With PBEsol, we obtain for Zr$_3$N$_4$ in I$\bar{4}$3d a hole mass (harmonic mean over directions) of 1.246 m_e.

Calculations on BaSrTi$_2$O$_6$ in Imm2 with PBEsol (remark: doubtful) yield a hole mass (harmonic mean over directions) of 1.284 m_e.

With PBEsol, we obtain for Sc$_3$YB$_2$N$_6$ in Cm a hole mass (harmonic mean over directions) of 1.499 m_e.

Calculations on PbGe$_3$Si$_2$N$_8$ in Pm (-3.6% uniaxial deformation along [010]) with PBE+D3 (remark: doubtful) yield a hole mass (harmonic mean over directions) of 1.558 m_e.